First-principles data

## β-Ga2O3 [C2/m], complex formed by a Ga vacancy and a Be atom occupying a Ga lattice site (V_Ga–Be_Ga), charge -1, spin 1/2, on the Ga site with 4 O at a mean 1.84 Å and the Ga site with 6 O at a mean 2.00 Å, about C1 symmetry, nucleus: Ga with 5 O at 1.86 to 2.05 Å, 2.72 Å from the atom with the most spin
DD-PBE0 on HSE06 geometries results
remark: this charge is never the stable one; the ground state is unsure
⁶⁹Ga nuclear quadrupole coupling eQV_zz/h: 18.0 MHz
∫(ρ↑ − ρ↓) dV over the atom's Voronoi cell: 0.002 electrons